{"formula": "CoNiSi", "sg": "F-43m", "xc": "PET-OMat-S (machine-learned potential)", "polycrystalline longitudinal elastic wave velocity v_l [km/s]": 5.452, "polycrystalline shear wave velocity [km/s]": 1.762, "Debye temperature from elastic wave velocities [K]": 255.2}
{"formula": "Y3Si6N11", "sg": "P4bm", "case": "at 3 GPa", "xc": "DFT (PBE)", "volume [Å^3/atom]": 11.9}